Computed values

## gaseous CoMe(CO)2, name: dicarbonyl(methyl)cobalt
PBE0-D3(BJ)//ωB97X-D3(BJ) results
remark: not checked against measurements; a ground state's spin is unsure
adiabatic ionisation potential (AIP): 7.66 eV

## gaseous RuF(OH), name: fluoro(hydroxo)ruthenium
r²SCAN-D4//ωB97X-D3(BJ) results
remark: not checked against measurements; a ground state's spin is unsure
adiabatic ionisation potential (AIP): 9.24 eV

## gaseous ZnEt(NMe2), name: (dimethylamido)(ethyl)zinc
r²SCAN-D4//ωB97X-D3(BJ) results
remark: not checked against measurements; a structure keeps a stray imaginary mode
adiabatic ionisation potential (AIP): 7.08 eV

## gaseous TiCl3(NCMe), name: (acetonitrile)trichlorotitanium
ωB97M-V//ωB97X-D3(BJ) results
remark: not checked against measurements
adiabatic ionisation potential (AIP): 7.29 eV

## gaseous Mo(EtCp)(CO), name: carbonyl(ethylcyclopentadienyl)molybdenum
B2GP-PLYP-D3(BJ)//ωB97X-D3(BJ) results
remark: this method's mean absolute error is over its lab check's limit; spin-contaminated
adiabatic ionisation potential (AIP): 6.29 eV

## gaseous MoCp2, name: bis(cyclopentadienyl)molybdenum
B2GP-PLYP-D3(BJ)//ωB97X-D3(BJ) results
remark: this method's mean absolute error is over its lab check's limit
adiabatic ionisation potential (AIP): 5.90 eV

## gaseous La, name: lanthanum atom
ωB97M-V//ωB97X-D3(BJ) results
remark: not checked against measurements; an atom's spin-orbit lowering may be too small
adiabatic ionisation potential (AIP): 5.50 eV

## gaseous RuF(NH2), name: amidofluororuthenium
B2GP-PLYP-D3(BJ)//ωB97X-D3(BJ) results
remark: not checked against measurements; spin-contaminated
adiabatic ionisation potential (AIP): 8.88 eV

## gaseous CH3CHCHO
ωB97M-V//ωB97X-D3(BJ) results
remark: not checked against measurements
adiabatic ionisation potential (AIP): 8.68 eV

## gaseous RuBr2(CO), name: dibromo(carbonyl)ruthenium
r²SCAN-D4//ωB97X-D3(BJ) results
remark: not checked against measurements; a ground state's spin is unsure
adiabatic ionisation potential (AIP): 8.80 eV

## gaseous ZrCl(OEt), name: chloro(ethoxo)zirconium
CCSD(T)//ωB97X-D3(BJ) results
remark: not checked against measurements; a ground state's spin is unsure
adiabatic ionisation potential (AIP): 6.36 eV
vertical EA: 1.02 eV
adiabatic electron affinity: 1.18 eV

## gaseous SiH(tBu), name: (tert-butyl)hydridosilicon
ωB97M-V//ωB97X-D3(BJ) results
remark: not checked against measurements
adiabatic ionisation potential (AIP): 7.80 eV

## gaseous InCl3(PH3), name: trichloro(phosphine)indium
CCSD(T)//ωB97X-D3(BJ) results
remark: not checked against measurements; DFT may falsely share the charge between the ion's pieces
adiabatic IP (cation fragments into a weakly bound complex): 9.77 eV

## gaseous CoH2F, name: fluorodihydridocobalt
B2GP-PLYP-D3(BJ)//ωB97X-D3(BJ) results
remark: not checked against measurements; a ground state's spin is unsure; a species has a lower, rearranged form
adiabatic ionization energy (rearranged cation): 7.14 eV
vertical EA: 1.27 eV

## gaseous IrI, name: iridium monoiodide
r²SCAN-D4//ωB97X-D3(BJ) results
remark: not checked against measurements; includes a large, rough spin-orbit shift; the ion may have a lower form
adiabatic ionisation potential (AIP): 8.46 eV

## gaseous GeH3Cl, name: chlorogermane
ωB97M-V//ωB97X-D3(BJ) results
remark: not checked against measurements
adiabatic ionisation potential (AIP): 10.97 eV
adiabatic electron affinity: 0.16 eV
first VDE of the corresponding monoanion: 2.17 eV

## gaseous Rh(C2H4)2, name: bis(ethylene)rhodium
r²SCAN-D4//ωB97X-D3(BJ) results
remark: not checked against measurements; a ground state's spin is unsure
adiabatic ionisation potential (AIP): 6.79 eV

## gaseous CFBrI2, name: bromofluorodiiodomethane
CCSD(T)//ωB97X-D3(BJ) results
remark: not checked against measurements
adiabatic ionization energy (rearranged cation): 9.33 eV
vertical EA: 0.96 eV
adiabatic electron affinity: 1.77 eV
first VDE of the corresponding monoanion: 2.47 eV

## gaseous SiHFBr, name: bromofluorosilyl radical
r²SCAN-D4//ωB97X-D3(BJ) results
adiabatic ionisation potential (AIP): 8.06 eV

## gaseous Al2Cl6, name: aluminium trichloride dimer
r²SCAN-D4//ωB97X-D3(BJ) results
adiabatic ionisation potential (AIP): 10.66 eV

## gaseous CH3NHC(CH3)NCH2
ωB97M-V//ωB97X-D3(BJ) results
remark: not checked against measurements
adiabatic ionisation potential (AIP): 5.62 eV

## gaseous YHCl, name: chlorohydridoyttrium
ωB97M-V//ωB97X-D3(BJ) results
remark: not checked against measurements
adiabatic ionisation potential (AIP): 6.34 eV

## gaseous AlHF, name: fluorohydridoaluminium
r²SCAN-D4//ωB97X-D3(BJ) results
adiabatic ionisation potential (AIP): 7.91 eV

## gaseous GeCl3(OtBu), name: (tert-butoxy)trichlorogermane
B2GP-PLYP-D3(BJ)//ωB97X-D3(BJ) results
remark: not checked against measurements; the ion is at best metastable
adiabatic ionisation potential (AIP): 9.69 eV

## gaseous CoF3, name: cobalt trifluoride
r²SCAN-D4//ωB97X-D3(BJ) results
remark: not checked against measurements; a ground state's spin is unsure
adiabatic ionisation potential (AIP): 12.41 eV

## gaseous IrBr4, name: iridium tetrabromide
ωB97M-V//ωB97X-D3(BJ) results
remark: not checked against measurements; a ground state's spin is unsure
adiabatic ionisation potential (AIP): 8.90 eV
adiabatic electron affinity: 4.58 eV

## gaseous GeCl3(OEt), name: trichloro(ethoxy)germane
ωB97M-V//ωB97X-D3(BJ) results
remark: not checked against measurements; the ion is at best metastable
adiabatic ionisation potential (AIP): 10.06 eV

## gaseous InH(SMe), name: hydrido(methanethiolato)indium
ωB97M-V//ωB97X-D3(BJ) results
remark: not checked against measurements
adiabatic ionisation potential (AIP): 6.68 eV

## gaseous AlMe(NMe2)2, name: bis(dimethylamido)(methyl)aluminium
PBE0-D3(BJ)//ωB97X-D3(BJ) results
remark: not checked against measurements
adiabatic ionisation potential (AIP): 7.36 eV

## gaseous PtI4, name: platinum tetraiodide
r²SCAN-D4//ωB97X-D3(BJ) results
remark: not checked against measurements
adiabatic ionization energy (rearranged cation): 8.73 eV
adiabatic electron affinity: 3.99 eV

## gaseous SiOI, name: iodooxosilicon
PBE0-D3(BJ)//ωB97X-D3(BJ) results
adiabatic ionisation potential (AIP): 8.81 eV

## gaseous NH2, name: amino radical
CCSD(T)//ωB97X-D3(BJ) results
adiabatic ionisation potential (AIP): 11.13 eV